According to r2SCAN+rVV10 on rev-vdW-DF2 geometries, an ordered monolayer of the alcohol C12H26O (R-OH → RO* + ½ H2, R = dodecyl) on bare Pt(111) (5 molecules per nm², 1 per cell) (remark: not checked against measurements) has a ΔE_rxn per molecule (vs uncoated surface + gas, negative if favourable) of -0.64 eV and a Φ_bare of 5.84 eV.
According to HSE06-D3(BJ)//r2SCAN+rVV10, the etch reaction CuCl2(s) + 2 iPrOH(g) → Cu(OiPr)2(g) + 2 HCl(g) of bulk CuCl2 (space group C2/m) (remark: only r2SCAN+rVV10 has a lab check's verdict) has an energy of the overall reaction per atom removed of 3.60 eV.
According to r2SCAN+rVV10, a 6-layer stack of BN in Ab Bc Ca Bc Ab Bc stacking (sites lettered from the bottom, anions in capitals) (remark: not checked against measurements) has a layer-projected weight of the valence band maximum (VBM) on layer 6 from the bottom of 0.00 %, an EC(M) − E_vac,top of -1.250 eV, a layer-resolved CBM weight (layer 1, numbered bottom to top) of 5 %, a layer-resolved CBM weight (layer 2, numbered bottom to top) of 16 %, a layer-resolved CBM weight (layer 3, numbered bottom to top) of 49 % and a layer-resolved CBM weight (layer 4, numbered bottom to top) of 20 %.
According to r2SCAN, one additional Ar atom incorporated in an amorphous TiSi matrix (in one cell, at the highest saddle of the easiest endless path, with nearby atoms Ti 2.31, Ti 2.33, Ti 2.38, Ti 2.52, Ti 2.92 Å away) (remark: a learned potential made the glass) has a Bader charge on Ar of -0.39 e, an estimated partial volume per Ar atom of 28.3 Å^3 and a largest displacement of any host atom (here Si) of 1.08 angstrom.
According to r2SCAN+rVV10 with HSE06 band edges, Ca replacing Cd (Ca_Cd) in zinc-blende CdTe (with the pure elements as reservoirs) (remark: not checked against measurements) has a defect formation energy E^f for a mid-gap Fermi level of -1.87 eV and an energetically most favorable charge state, Fermi level halfway between VBM and CBM of 0.00 e.
At the PBEsol on rescaled r2SCAN geometries level, a free-standing (010) slab, 0.77 nm thick, of RhSi (space group Pnma, orthorhombic) (5 atomic layers) (remark: not checked against measurements) shows an energy per atom relative to the bulk crystal at 0 K of 0.447 eV atom⁻¹ and a (E − E_bulk)/A at 0 K (A the nominal surface area) of 2.04 J/m^2.
At the r2SCAN level, an O atom (neighbours Ga at 1.89 Å (which has 4 O), In at 2.22 Å (6 O), Zn at 2.25 Å (5 O), In at 2.46 Å (6 O), In at 2.54 Å (4 O); 3.01 Å from the defect) at an O vacancy (charge 0; the missing O was bonded to 1 In, 1 Ga and 1 Zn; nearest metals In at 1.8 Å, Ga at 2.5 Å, Zn at 2.6 Å, Zn at 2.7 Å and In at 3.3 Å) in a-In–Ga–Zn–O with cation ratio In:Ga:Zn = 3:2:1 (remark: such values missed their lab check; a learned potential made the glass; it may ionize in a larger cell) shows a ¹⁷O quadrupolar coupling constant C_Q of 3.59 MHz and an asymmetry parameter η of the electric field gradient tensor of 0.20.
According to HSE06, an O vacancy near the interface of SiO2 on the (0001) and (000-1) faces of 4H-SiC (2.6 Å into the amorphous SiO2 from interface 2, the C face, (000-1), of 4H-SiC against SiO2, total charge 0, reaction: Si-Si + H2O → Si-OH + H-Si) (remark: one path at one site in one model; an end point may not be fully relaxed; not checked against measurements) has an EFS − E(site⁰) − E(H2O, gas) of -1.98 eV.